First-principles data

When FrPrTe<sub>2</sub> in #166 is calculated with r²SCAN+rVV10, the electron density of states mass is 1.2 m_e, the effective density of conduction states at 300 K is 3.3e+19 per cm³, the distance to the next conduction band is 1.99 eV, the hole mass is 0.59 m_e, the hole density of states mass is 1.2 m_e and the effective density of valence states at 300 K is 3.4e+19 per cm³.
When Lu<sub>2</sub>Hf<sub>2</sub>O<sub>7</sub> in #12 is calculated with r²SCAN, the electron density of states mass is 0.47 m_e, the effective density of conduction states at 300 K is 8.1e+18 per cm³, the distance to the next conduction band is 1.19 eV, the hole mass is 2.2 m_e, the hole density of states mass is 2.5 m_e and the effective density of valence states at 300 K is 1e+20 per cm³.
We ran r²SCAN on Tm<sub>2</sub>O<sub>3</sub> in #12 and found that its electron density of states mass is 1.0 m_e, its effective density of conduction states at 300 K is 2.6e+19 per cm³, its distance to the next conduction band is 0.72 eV, its hole mass is 2.8 m_e, its hole density of states mass is 3.4 m_e and its effective density of valence states at 300 K is 1.6e+20 per cm³.
We ran r²SCAN+U+rVV10 on KCuFe2Cl8 in P-3 and found that its electron density of states mass is 11 m_e, its effective density of conduction states at 300 K is 9.7e+20 per cm³, its distance to the next conduction band of its spin is 0.03 eV, its hole mass is 42 m_e, its hole density of states mass is 19 m_e and its effective density of valence states at 300 K is 2.1e+21 per cm³.
We ran r²SCAN on BaMg(CO<sub>3</sub>)<sub>2</sub> in #148 and found that its electron density of states mass is 0.99 m_e, its effective density of conduction states at 300 K is 2.5e+19 per cm³, its distance to the next conduction band is 0.06 eV, its hole mass is 2.6 m_e, its hole density of states mass is 4.2 m_e and its effective density of valence states at 300 K is 2.2e+20 per cm³.
We ran r²SCAN+rVV10 on BaAgTaSe<sub>4</sub> in #11 and found that its electron density of states mass is 5.3 m_e, its effective density of conduction states at 300 K is 3e+20 per cm³, its distance to the next conduction band is 0.00 eV, its hole mass is 1.3 m_e, its hole density of states mass is 1.7 m_e and its effective density of valence states at 300 K is 5.4e+19 per cm³.
We ran r²SCAN+U+rVV10 on Fe<sub>2</sub>PdBr<sub>6</sub>Cl<sub>2</sub> in #147 and found that its electron density of states mass is 3.8 m_e, its effective density of conduction states at 300 K is 1.9e+20 per cm³, its distance to the next conduction band of its spin is 0.05 eV, its distance to the conduction bottom of the other spin is 0.40 eV, its hole mass is 3.7 m_e and its hole density of states mass is 4.8 m_e.
When BaMn8O16 in P2/c is calculated with r²SCAN+U, the electron density of states mass is 7.5 m_e, the effective density of conduction states at 300 K is 5.2e+20 per cm³, the distance to the next conduction band of its spin is 0.00 eV, the hole mass is 15 m_e, the hole density of states mass is 10 m_e and the effective density of valence states at 300 K is 8.5e+20 per cm³.